Simulation summary

MgCu2ZrC2 (space group P4/mmm), neutral Va_{Cu}, 24-atom cell, from the pure elements | RPBE (remark: doubtful: it includes the strain energy of another functional's geometry) | formation enthalpy 1.6 eV
TiCrC2 (space group R-3m), neutral Va_{Ti}, 28-atom cell, from the pure elements | r²SCAN+rVV10 | formation enthalpy 5.6 eV
SiC3 (space group R3m), neutral Va_{C} (next to 3 C and 1 Si), under -0.75% of biaxial strain in the (0001) plane ({111} on the underlying cubic axes), 28-atom cell, Si-rich | PBEsol | formation enthalpy 3.0 eV
CuAu-ordered Ga2PAs, neutral As_{P}, 32-atom cell, from the pure elements | SevenNet-l3i5 (machine-learned potential) | formation enthalpy 0.1 eV
Ge2SbAsTe5 (space group P3m1), neutral Sb_{i}, 36-atom cell, from the pure elements | optB88-vdW (remark: doubtful: it includes the strain energy of another functional's geometry) | formation enthalpy 2.3 eV
SnSiC2 (space group P3m1), neutral Sn_{Si} (site 3 of 3), 36-atom cell, from the pure elements | MS2 (remark: doubtful: it includes the strain energy of another functional's geometry) | formation enthalpy 1.3 eV
Al4PAs3 (space group Amm2), neutral Va_{Al} (next to 4 As), 64-atom cell, from the pure elements | r²SCAN (remark: doubtful: it includes the strain energy of another functional's geometry) | formation enthalpy 4.7 eV
FeCo2NiB4 (space group Amm2), neutral N interstitial, 24-atom cell, from the pure elements | r²SCAN (remark: doubtful) | formation enthalpy 4.1 eV
Al3As2Sb (space group I-4m2), neutral Al_{i}, 30-atom cell, from the pure elements | LAK (remark: doubtful: it includes the strain energy of another functional's geometry) | formation enthalpy 3.7 eV
MgHgTe2 (space group R3m), neutral Va_{Te} (next to 1 Hg and 3 Mg), 28-atom cell, from the pure elements | LAK (remark: doubtful: it includes the strain energy of another functional's geometry) | formation enthalpy 1.6 eV
Ge9Si (space group R3m), neutral Ge vacancy (site 2 of 9), 30-atom cell, Si-rich | PET-MAD-S 1.6 (machine-learned potential) | formation enthalpy 2.7 eV
Cd4Hg2S3Se3 (space group P3m1), neutral Se_{S} (next to 1 Cd and 3 Hg), 36-atom cell, from the pure elements | PBE+D3(BJ) (remark: doubtful: it includes the strain energy of another functional's geometry) | formation enthalpy 0.2 eV
HfN (space group P6_3/mmc), neutral Va_{N}, 36-atom cell, Hf-rich | PBEsol | formation enthalpy -0.1 eV
NbFeB (space group P31m), neutral Va_{B} (6-fold site), 27-atom cell, from the pure elements | PBE (remark: doubtful: it includes the strain energy of another functional's geometry) | formation enthalpy 1.9 eV
scheelite ZrGeO4, neutral Ge_{Zr}, 24-atom cell, from the pure elements | TPSS (remark: doubtful: it includes the strain energy of another functional's geometry) | formation enthalpy 7.7 eV
InGa2AlSe6 (space group R3), neutral Ga vacancy (site 1 of 2), 30-atom cell, from the pure elements | PBEsol | formation enthalpy 3.2 eV